Simulation summary

At the DFT-r2SCAN level, an O vacancy near the interface of monoclinic HfO2(001) on amorphous SiO2 (0.6 Å into the amorphous SiO2 from interface 1, at a site bonded to 1 Hf + 1 Si) (remark: one site in one model; shallow levels aren't counted) shows a most stable charge state for E_F at the valence band maximum of monoclinic HfO2 of 2 e and a q_stable (E_F at CBM of m-HfO2) of 0.00 e.